DFT results

VSiC2 (P3m1), v_C (q = 0) center (site 4 of 6), 48-atom cell | r2SCAN | DOS near EF (about ±0.4 eV): 0.391 states/eV per atom
Zr5Si3N (P63/mcm) | AM05 | DOS near EF (about ±0.4 eV): 0.451 states/eV per atom
Ti2Pt3Pd3 (P63/mmc) | LDA | DOS near EF (about ±0.4 eV): 0.408 states/eV per atom
Pd2Sn4Sb (R-3m), Cu_Pd center, 1 in 8 | r²SCAN+rVV10 | DOS near EF (about ±0.4 eV): 0.430 states/eV per atom
Zr4CuC2N (R-3m), V_Cu (q = 0) center, 32-atom cell | r²SCAN+D3(BJ)-ATM | DOS near EF (about ±0.4 eV): 0.488 states/eV per atom
Nb7C3N4 (P-6m2), B_C center (site 2 of 2), 11.1% B | PBEsol | DOS near EF (about ±0.4 eV): 0.496 states/eV per atom
Mn5Si3-type Zr5Si3 (P63/mcm), Cu substituting for Si, 1 in 12 | OFR2 | DOS near EF (about ±0.4 eV): 0.596 states/eV per atom
V5S8 (C2/m), Ni_V center (site 1 of 3), 1 in 10 | HSE06 | DOS near EF (about ±0.4 eV): 0.145 states/eV per atom | spin polarization around the Fermi energy: 16.80 % | total spin moment ms of the cell: 11.11 Bohr magnetons | largest local magnetic moment (spin contribution): 1.731 Bohr magnetons
TiTaC2 (I41/amd), O_C center, 1 in 16 | LDA | DOS near EF (about ±0.4 eV): 0.279 states/eV per atom
RuIr3Co3 (P63/m), Cu substituting for Ru, 1 in 4 | HSE06 | DOS near EF (about ±0.4 eV): 0.426 states/eV per atom | spin polarization around the Fermi energy: 11.33 % | largest local magnetic moment (spin contribution): 2.283 Bohr magnetons
Ca2TiNi3As4 (C222), Si substituting for As (site 3 of 3), 1 in 12 | PBEsol (remark: doubtful: the average over energy may be far from the value at the Fermi level itself, and can even change the other way) | DOS near EF (about ±0.4 eV): 0.491 states/eV per atom
CaIn2Ge2 (P-3m1) | TM | DOS near EF (about ±0.4 eV): 0.143 states/eV per atom
ZrPtPdIn (F-43m), neutral Zr-on-Pt antisite, 32-atom cell | PBEsol | DOS near EF (about ±0.4 eV): 0.635 states/eV per atom
Pt2Si3 (P63/mmc) | r²SCAN+SOC | DOS near EF (about ±0.4 eV): 0.241 states/eV per atom
RhNiCu6 (P4/mmm), V_Cu (q = 0) center (next to 8 Cu and 4 Ni), 32-atom cell | HSE06 | DOS near EF (about ±0.4 eV): 0.412 states/eV per atom
SrAuZn2Sn (I4mm), Ge substituting for Sn, 11.1% Ge | r²SCAN+SOC | DOS near EF (about ±0.4 eV): 0.335 states/eV per atom
La2Ir3CuAl4 (C222), Al_i (q = 0) center, 30-atom cell | OFR2 | DOS near EF (about ±0.4 eV): 0.622 states/eV per atom
NbVGe2Sb2 (P4mm) | r²SCAN+D3(BJ) | DOS near EF (about ±0.4 eV): 0.267 states/eV per atom
SrMg3Ag2 (P6/mmm) | MS-B86bl | DOS near EF (about ±0.4 eV): 0.499 states/eV per atom
Nb2WAlC2 (P3m1) | HSE12s | DOS near EF (about ±0.4 eV): 0.357 states/eV per atom
MgSnIn4S8 (R3m), Pb_In center (6-fold site), 1 in 8 | N12 | DOS near EF (about ±0.4 eV): 0.152 states/eV per atom
MgPt5Ga (P4/mmm), V_Mg (q = 0) center, 28-atom cell | HSE06 | DOS near EF (about ±0.4 eV): 0.565 states/eV per atom
Zr6RuBi2 (P31m), Ti_Zr center (13-fold site), 1 in 18 | r²SCAN+SOC | DOS near EF (about ±0.4 eV): 0.876 states/eV per atom
V3NiO8 (C2), H_i (q = 0) center, 24-atom cell | PBEsol (remark: doubtful) | DOS near EF (about ±0.4 eV): 0.386 states/eV per atom | spin polarization around the Fermi energy: -66.76 %
Hf2ZrNi4Si4 (C2/m), Ni_Si (q = 0) center (9-fold site), 33-atom cell | r²SCAN+rVV10 | DOS near EF (about ±0.4 eV): 0.463 states/eV per atom
BaPd2Al (R-3m), V_Ba (q = 0) center, 52-atom cell | r²SCAN+rVV10 | DOS near EF (about ±0.4 eV): 0.438 states/eV per atom
Pd4Si (Fdd2), Ge_Si center, 12.5% Ge | HSE12s (remark: doubtful: the cells may differ in a second way, such as a distortion that only some of them made, so their differences needn't come from the stated change) | DOS near EF (about ±0.4 eV): 0.312 states/eV per atom
Ta6AlGe (Pm-3), C_i (q = 0) center, 32-atom cell | OFR2 | DOS near EF (about ±0.4 eV): 0.899 states/eV per atom
LaRh2GaGe (I4mm), In substituting for Ga, 1 in 5 | r²SCAN+SOC | DOS near EF (about ±0.4 eV): 0.481 states/eV per atom
Ti2Ni (Fd-3m), Ir substituting for Ni, 1 in 8 | PBEsol | DOS near EF (about ±0.4 eV): 1.403 states/eV per atom
Ni6HfGe4 (P-6m2) | mBEEF | DOS near EF (about ±0.4 eV): 0.488 states/eV per atom
Zr6CoSn2 (P-62m), Zr_Sn (q = 0) center, 27-atom cell | HISS (remark: doubtful: a missing or small moment may come from starting with too little spin, or none) | DOS near EF (about ±0.4 eV): 0.697 states/eV per atom